Calculated properties

Compound, Symmetry, System, Functional, Remark, Result
cubic BAs, F-43m, "O on As's site, charge -1, 2 unpaired electrons, O relaxed off the site, no free-carrier scattering, 1e20 defects/cm³", HSE06 (partly with r2SCAN force constants) + T-matrix and Boltzmann transport, "the same calculation in r2SCAN missed its lab check on dopants that give free carriers; leaves out scattering by the defect's spin or reorientation; from a small supercell, whose images affect the defect strongly", κph at T = 200 K 164 W/(m K); κph at T = 400 K 100 W/(m K); κph at T = 600 K 80.3 W/(m K)
wurtzite-phase GaN (0001) layer between two grounded B-terminated ZrB2 (0001) contacts, -, "8 cation planes thick, AlB2-type ZrB2 strained to fit the film, abrupt single-domain model", r2SCAN+rVV10, "the same calculation in HSE06 missed its lab check; sensitive to the k-mesh; a band edge is near the Fermi level in r2SCAN+rVV10, so carriers may spill into the film; in GaN, electron barriers came out too high and hole barriers too low", conduction-band offset from the electrode Fermi level (P away from the interface) 0.10 eV; EC − EF at the interface that the polarisation points towards 1.42 eV; Φp (P pointing away from the interface) 2.19 eV; hole barrier Φh at the interface with positive bound polarization charge 0.87 eV
"wurtzite AlN (0001) slab model (space group P63mc, 2 cation layers, no substrate)", -, "2×2 cell, with 3 × (OH⁻ added on the positive face and H⁺ added on the negative face) per 33 Å² cell, faces named by its polarization as cut", one-shot HSE06 on r2SCAN+rVV10 orbitals and geometries, "not checked against measurements; the film left that phase as it relaxed, and what it became depends on the search; the phase may yet survive in DFT; sensitive to the arrangement of H; the k-mesh can miss a band edge", ionization energy at the positive polar face 5.50 eV; ionization energy (IE) at the face with negative polarization charge 4.90 eV; electron affinity (EA) on the face with positive polarisation charge 1.61 eV; EA (negative polar face) 1.02 eV; calculated energy band gap (counting any surface states) 3.89 eV
a-InGaZnO4 cooled at a rate of 270 × 10¹² K/s, -, "Zn atom (neighbours O at 1.89, 1.97 and 1.99 Å; H at 1.66 Å; nearest metal Zn at 2.84 Å; 1.66 Å from the defect) at an O vacancy holding one H (charge +1; as H on metal; the missing O was bonded to 2 In and 2 Zn; nearest metals Zn at 1.8 Å, Zn at 1.8 Å, In at 2.6 Å, In at 2.7 Å and Ga at 2.8 Å)", LAK ΔSCF on r2SCAN geometries, "not checked against measurements; a learned potential made the glass; without the cell's charged background, about 0.2 eV higher per unit of positive charge", Zn 2p XPS binding energy shift vs. the mean over Zn atoms in the defect-free film -0.22 eV
"WF6/β-Ga2O3(010) adsorption system, bare surface", -, "coverage 0.73 per nm², reacted: split into WF5 (on Ga and O) and F (on Ga), 1 W-F bond opened", rev-vdW-DF2//r2SCAN+rVV10, "not checked against measurements; the surface is metastable, as it has a lower form; other products may be lower", energy change on reactive adsorption of the gas-phase molecule (negative if exothermic) -2.81 eV
"InMe3 adsorbed on Si(110), with one H on each top Si atom", -, "coverage 0.80 per nm², intact", rev-vdW-DF2//r2SCAN+rVV10, not checked against measurements, binding energy to the surface (negative if bound) -0.44 eV
α-quartz SiO2, P3221, "Se at the O position, charge +1, spin 1/2, about C1 symmetry, nucleus: Se with 2 Si at 2.28 to 2.30 Å, part of the defect and with the most spin", hybrid DFT (HSE06), the isotropic part lacks core polarization; in a test radical the isotropic part was over 25% off the all-electron value, A_iso(⁷⁷Se) -15.1 MHz; axial part b of the ⁷⁷Se hyperfine interaction (A∥ = a_iso + 2b) 434 MHz
hydroxylated (0001) surface of hexagonal La2O3 with 10.0 OH groups per square nanometer, -, "band of the bend of OH bonded to two La (the higher in wavenumber of 2 such; one mode per cell), 1.2 nm² cell", r2SCAN+rVV10, not checked against measurements; one of several forms of this termination, "integrated IR absorption intensity per cell, polarised along the surface normal 1.4 km/mol"
gaseous AlMe2(nPr)⁺, -, "doublet, cation of: dimethyl(propyl)aluminium", ωB97X-D3(BJ), -, length of the shortest bond between central Al and ligand C 1.920 angstrom; longest Al–C distance from the central atom to a ligand 2.234 angstrom; minimum C-Al-C angle 107 degrees; widest angle at aluminum between two Al–C bonds 144 degrees
F atom loss from gaseous HfF3Cl to form HfF2Cl, -, -, CCSD(T)//ωB97X-D3(BJ), not checked against measurements, bond dissociation energy at 0 K 6.93 eV
Cl-covered Ti(0001) (3.4 Cl atoms per nm² on the terrace), -, "etch step *TiCl + *Cl → TiCl2(g) (the Ti is an adatom, and takes Cl from the terrace), 1.19 nm² cell", transition-state theory on rev-vdW-DF2//r2SCAN+rVV10, not checked against measurements; its electronic state is in doubt; r2SCAN+rVV10's magnetism here may be an artefact; the products lie above the transition state, log10 of the barrier-crossing rate constant in s⁻¹ at 25 °C 9.2; log10 of the barrier-crossing rate constant in s⁻¹ at 250 °C 10.6; log10 of the barrier-crossing rate constant in s⁻¹ at 600 °C 11.4
isolated neutral Te–Ta atom pair, -, "lowest electronic state found, head-on collision, by centre-of-mass energy", scalar-relativistic r2SCAN, not checked against measurements, r_min(E = 300 eV) 0.995 angstrom; r_min(E = 1000 eV) 0.744 angstrom; r_min(E = 3000 eV) 0.548 angstrom